Simulation summary

TPSS gives Ti<sub>2</sub>Sr<sub>2</sub>Sb<sub>2</sub>OF<sub>2</sub> (No. 139) (under biaxial strain of +2% in the (001) plane, other dimensions fixed) a calculated E<sub>g</sub> of 0.00 eV.

r2SCAN+rVV10 gives Pt<sub>3</sub>VSe<sub>5</sub>Te<sub>3</sub> (No. 156) a calculated E<sub>g</sub> of 0.00 eV.

HLE17 gives PtRuY (No. 74) a calculated E<sub>g</sub> of 0.00 eV.

rMGGAC predicts that Ru2PtAl3 (P4/mmm) has a calculated E<sub>g</sub> of 0.00 eV.

HSEsol+SOC gives Ir<sub>5</sub>Lu<sub>2</sub>B<sub>4</sub> (No. 69) a calculated E<sub>g</sub> of 0.00 eV.

HISS predicts that AgCu<sub>4</sub>Ir (No. 156) (ε = +3% along [11-20], all other strain components zero) has a calculated E<sub>g</sub> of 0.00 eV.

HSE06 gives Li<sub>2</sub>SOH<sub>2</sub> (No. 6) a calculated E<sub>g</sub> of 4.86 eV.

WC gives ordered Mo<sub>0.5</sub>W<sub>0.5</sub>Se<sub>3</sub> (No. 99) a calculated E<sub>g</sub> of 0.00 eV.

LDA+U+SOC gives Mn3WO6 (R-3) (-0.5% uniaxial strain along [11-20]) (remark: not the ground state) a calculated E<sub>g</sub> of 1.26 eV.

HSE06 predicts that TiMoV<sub>2</sub>N<sub>4</sub> (No. 187) has a calculated E<sub>g</sub> of 0.00 eV.

HSE06 gives Sn<sub>2</sub>SrSe<sub>3</sub> (No. 71) a calculated E<sub>g</sub> of 1.00 eV.

optB88-vdW predicts that Ag<sub>5</sub>Cr (No. 12) has a calculated E<sub>g</sub> of 0.00 eV.